Simulation summary

Calculations on the reaction Mo(PhEt)2 → C16H19Mo* + H* (by C-H scission; Mo(PhEt)2 = bis(ethylbenzene)molybdenum) at a full inhibitor layer of acetic acid (bound by AcOH → C2H3O2* + ½ H2; 7.4 per nm²), less one molecule per cell, on bare W(110) (1.48 nm² cell) with r2SCAN+rVV10 (remark: an unconfirmed saddle) yield an atoms-in-molecules (AIM) charge of the reacting W atom at the transition state of 0.33 e, an atoms-in-molecules (AIM) charge of the reacting C atom at the transition state of -0.22 e and an atoms-in-molecules (AIM) charge of the reacting H atom at the transition state of -0.19 e.